Calculated properties

We ran r²SCAN+rVV10 on a Pca2_1 ZrO₂ (001) slab in vacuum (2 cation layers) (polar axis ∥ c, 1 × (F⁻ added at the P+ face, O → F at the P− face)/27 Å², faces defined by as-cut P) (remark: not checked against measurements; the film left that phase as it relaxed, and what it became depends on the search) and found that its mean bond length of O bound to 4 cations (at the polarization's negative face) is 2.23 Å and its mean Bader charge of O bound to 4 cations (at the polarization's negative face) is -1.36 e.